Simulation summary

Calculations on a free-standing (100) film of 4 cation layers cut from rock salt (Fm-3m) GaN (bare) with r2SCAN+rVV10 (remark: this method missed its lab check) yield a deviation of the cation interplanar spacing d_1,2 from its bulk value (planes indexed from the surface, averaged over the two film surfaces) of -2.7 % and a deviation of the cation interplanar spacing d_2,3 from its bulk value (planes indexed from the surface, averaged over the two film surfaces) of 1.0 %.